Simulation summary

According to r2SCAN with HSE06 band edges, the $\mathrm{Mo_{La}}$ defect in hexagonal lanthanum sesquioxide (remark: less sure for a partly filled d or f shell; r2SCAN misplaces the host's 4f levels; the host's gap may be too narrow) has a double acceptor level (-1/-2) above E$_v$ of 4.19 eV and a double acceptor level (-1/-2) below E$_c$ of 1.09 eV.